{"formula": "tetragonal Ag2SiAs2 (1 1 0)", "sg": "I-42d, no. 122", "case": "film 12.0 angstroms in thickness", "xc": "LDA", "remark": "doubtful: it includes the strain energy of another functional's geometry", "specific surface energy [J/m²]": 0.59}
{"formula": "monoclinic ordered In0.5Ga0.5P (0 1 0)", "sg": "Cm, no. 8", "case": "film 6.0 angstroms in thickness", "xc": "r²SCAN+SOC", "remark": "doubtful: it includes the strain energy of another functional's geometry", "specific surface energy [J/m²]": 0.83}